Computed values

| crystal | symmetry | system | theory | result |
|---|---|---|---|---|
| SrCaO<sub>2</sub> | I4<sub>1</sub>/amd, #141 | -1.5% uniaxial strain along [110] | r²SCAN+D3(BJ)-ATM | volume 15 Å³ per atom |
| Mg<sub>9</sub>InAl<sub>2</sub> | P4/mmm, #123 | - | PBEsol | volume 21 Å³ per atom |
| CaSb<sub>2</sub>TiO<sub>6</sub> | R3, #146 | - | PBEsol | volume 14 Å³ per atom |
| TaV<sub>5</sub>N<sub>3</sub> | Cm, #8 | - | PET-OMat-S (machine-learned potential) | shear modulus (Hill average) 110.8 GPa; Young's modulus (Hill average) 290.9 GPa; highest zone-centre vibration of the computed cell 671.0 cm⁻¹; energy of mixing from Ta2N and V2N in the P-31m structure 32.05 meV/atom; Poisson's ratio (Hill average) 0.312; longitudinal speed of sound in a polycrystal 7.150 km/s |